DFT results

At the DFT-HSE06 level, orthorhombic Pb$_{3}$S$_{3}$SnTe [Amm2, #38] shows a theoretical smallest direct gap of 0.355 eV. At the DFT-r2SCAN level, monoclinic Sb$_{2}$Sc$_{2}$Se$_{3}$Te$_{3}$ [Pm, #6] (pressure: 4 GPa) shows a theoretical smallest direct gap of 0.465 eV. At the DFT (LDA) level, α-B$_{2}$O$_{3}$ (initialized in the P31 phase) shows a theoretical smallest direct gap of 6.507 eV. At the DFT-PBEsol level, rhombohedral BiLaO$_{6}$Sn$_{2}$ [R$\bar{3}$, #148] shows a theoretical smallest direct gap of 1.315 eV. At the HSEsol level, rhombohedral AcBiCd$_{2}$O$_{6}$ [R3, #146] (-2.4% isotropic strain within the (0001) plane) shows a theoretical smallest direct gap of 2.351 eV. According to TASK, tetragonal AuInMg$_{2}$S$_{4}$ [I$\bar{4}$2m, #121] has a theoretical smallest direct gap of 2.409 eV. According to HSE06+D3, C6H8O5 [P2/c] (at 2 GPa) has a theoretical smallest direct gap of 4.286 eV. At the B3PW91 level, La2YScO6 [P-6m2] (-1% uniaxial strain along [0001]) shows a theoretical smallest direct gap of 3.414 eV. According to DD-RSH-CAM, cubic Kr [Fm$\bar{3}$m, #225] (+1% isotropic strain within the (111) plane) has a theoretical smallest direct gap of 12.57 eV. Experimentally, unstrained Kr (solid, Fm-3m) has a band gap of 11.6 eV (single crystal). At the N12-SX level, orthorhombic MoNb$_{2}$O$_{8}$ [Cmm2, #35] (+3% isotropic strain within the (001) plane) shows a theoretical smallest direct gap of 2.987 eV. At the DFT (LDA) level, tetragonal Ba$_{2}$MoO$_{6}$Pb [I4/m, #87] shows a theoretical smallest direct gap of 1.448 eV. According to HSE06+D3, trigonal MoSe$_{4}$Te$_{2}$W$_{2}$ [P3m1, #156] (-0.75% isotropic strain within the (0001) plane) has a theoretical smallest direct gap of 1.530 eV, a hole mass (harmonic mean over directions) of 0.633 m_e, an energy relative to the unstrained cell of 1.812 meV/atom and a mean in-plane stress, positive in tension of -1.668 GPa. At the RS-DDH level, monoclinic Mo$_{4}$S$_{3}$Te$_{5}$ [Cm, #8] shows a theoretical smallest direct gap of 1.282 eV. At the DFT-r2SCAN level, triclinic Ga$_{2}$Se$_{2}$Te [P1, #1] (+2.4% isotropic strain within the (001) plane) shows a theoretical smallest direct gap of 1.495 eV. According to DFT-HSE06, Li6PO5Cl [F-43m] has a theoretical smallest direct gap of 7.324 eV and a median energy of the optical transitions of 12.75 eV. According to DFT-HSE06, ZrSnTe4 [Cmc21] has a theoretical smallest direct gap of 0.701 eV. According to HSE06+D3(BJ), C7H3F2As [P21/m] has a theoretical smallest direct gap of 3.289 eV. According to DFT-HSE06, a 2D sheet of SeSn$_{2}$Te (under an in-plane biaxial strain of +2.4%) has a theoretical smallest direct gap of 1.131 eV, an energy relative to the unstrained cell of 7.884 meV/atom and a mean in-plane stress, positive in tension of 1.990 N/m. According to optB86b-vdW, cubic GeO$_{6}$PbTi$_{2}$ [Fm$\bar{3}$m, #225] (pressure: 8 GPa) has a theoretical smallest direct gap of 1.782 eV. According to DFT-HSE06, rhombohedral As$_{3}$B$_{5}$PSb [R3m, #160] (+1% equibiaxial strain in (0001), other strain components zero) has a theoretical smallest direct gap of 2.138 eV. At the DFT-PBEsol level, orthorhombic Ag$_{2}$S$_{4}$SnZn [Ama2, #40] (remark: doubtful: the gap is so narrow that the bands may be crossed or inverted) shows a theoretical smallest direct gap of 0.043 eV. At the r²SCANh level, Ag2ZnSiS4 [I-4] shows a theoretical smallest direct gap of 2.924 eV. Experimentally, Ag2ZnSiS4 (monoclinic, Pc) has a band gap of 3.28 eV (direct). According to vdW-DF2, rhombohedral O$_{6}$ScY$_{3}$ [R$\bar{3}$, #148] has a theoretical smallest direct gap of 4.703 eV. At the WC level, MgGeAs2 [I-42d] (at 2 GPa) shows a theoretical smallest direct gap of 0.706 eV.